Computed values

crystal, theory, remark, "formation energy (against Rh(s), CH4(g) and H2(g)) [eV]"
Rh(CH2CHCHCH2)/Rh(111), r2SCAN+rVV10//rev-vdW-DF2, the same calculation in rev-vdW-DF2 missed its lab check; the slab's lower magnetic state isn't used, 4.12